DFT results

Task: estimate the HSE06+D3 result for In3Ge2Se6 (space group P312) (no spin).
Answer: E_form -0.35 eV/atom

Q: What does DFT (r2SCAN) give for TbSbTe (space group Pnma)?
A: The E_form is -1.31 eV/atom.

Q: What does DFT (r2SCAN) give for Rh₈Y₂Ge₁₂N (space group Cmm2) (NM calculation)?
A: The E_form is -0.50 eV/atom.

Q: What does DFT (r2SCAN) give for AuKO (space group I4/mmm)?
A: The E_form is -0.96 eV/atom.

Q: What does r2SCAN+rVV10 give for BeZn₂O₃ (space group Imm2)?
A: The E_form is -2.06 eV/atom.

Q: What does DFT (r2SCAN) give for double perovskite MoErSr₂O₆?
A: The E_form is -3.09 eV/atom.

Q: What does DFT (r2SCAN) give for ZrMgN₂ (space group R-3m)?
A: The E_form is -1.61 eV/atom.

Q: What does DFT (r2SCAN) give for Al₂Ta (space group Pnma)?
A: The E_form is -0.32 eV/atom.

Q: What does hybrid DFT (HSE06) give for UK₂O₄ (space group I4/mmm)?
A: The E_form is -2.79 eV/atom.
When it is measured, the formation enthalpy is -1921.3 kJ/mol (298 K).

Task: estimate the DFT (LDA) result for WGeAs (space group C2/m).
Answer: E_form -0.10 eV/atom

Task: estimate the DFT (r2SCAN) result for Sr2As2O7 (space group P-1).
Answer: E_form -2.29 eV/atom

Task: estimate the r2SCAN+rVV10 result for YMgGa (space group P-62m).
Answer: E_form -0.58 eV/atom

Task: estimate the r2SCAN+rVV10 result for β′-As₂Te₃.
Answer: E_form 0.01 eV/atom
As measured, As2Te3 (C2/m) has a formation enthalpy of -37.656 kJ/mol (298.15 K).

Task: estimate the vdW-DF-cx result for Ge₃As₂Se₆ (space group R-3m).
Answer: E_form -0.19 eV/atom

Task: estimate the r2SCAN+rVV10 result for TiAg₃KTe₄ (space group P-43m).
Answer: E_form -0.50 eV/atom

Task: estimate the r2SCAN+rVV10 result for stannite CdCu₂SiTe₄.
Answer: E_form -0.20 eV/atom